According to ωB97X-D3(BJ), the transition state of the gas-phase oxidative addition Rh(acac) + CH3OH → RhH(CH3O)(acac) (triplet path; acac: acetylacetonate) has an imaginary-mode wavenumber (magnitude) of 1275 1/cm, a q_Hirshfeld (first reactant fragment) of 0.11 e and an α minus β electron population on the first reactant's atoms of 1.81.
At the ωB97X-D3(BJ) level, the saddle point for the gas-phase RhCl(PF3)2 + SiH2Cl2 → Rh(SiHCl2)(PF3)2 + HCl silylation reaction (singlet channel, step 2 out of 2) shows an imaginary-mode wavenumber (magnitude) of 643 1/cm, a length of the additional Rh-H bond between the two reactants of 1.62 angstrom, a Mayer bond order for the additional inter-reactant Rh-H bond of 0.56 and a q_Hirshfeld (first reactant fragment) of 0.13 e.
At the ωB97X-D3(BJ) level, the transition state of the gas-phase reaction CoCp2 + SiH(NH2)3 → CoHCp + Si(NH2)3(cyclo[CHCHCHCHCH]) (quartet path; second reactant: a molecular model of a hydride on nitride; surface modeled: silicon nitride) (remark: another of the model's groups binds in the highest saddle, which may lie too low) shows an imaginary-mode wavenumber (magnitude) of 62 1/cm, a length of the additional Co-N bond between the two reactants of 2.11 angstrom, a Mayer bond order for the additional inter-reactant Co-N bond of 0.45, a length of the additional Co-Si bond between the two reactants of 2.66 angstrom, a Mayer bond order for the additional inter-reactant Co-Si bond of 0.23 and a q_Hirshfeld (first reactant fragment) of 0.04 e.
According to ωB97X-D3(BJ), the transition state of the gas-phase reaction Ru(C2H5)Cp(CO)2 + SiH(OSiH3)3 → Ru(Si(OSiH3)3)Cp(CO)2 + C2H6 (singlet path; second reactant: a molecular model of a hydride; surface modeled: silica) has an imaginary-mode wavenumber (magnitude) of 715 1/cm, a length of the additional Ru-H bond between the two reactants of 1.59 angstrom, a Mayer bond order for the additional inter-reactant Ru-H bond of 0.57 and a q_Hirshfeld (first reactant fragment) of 0.17 e.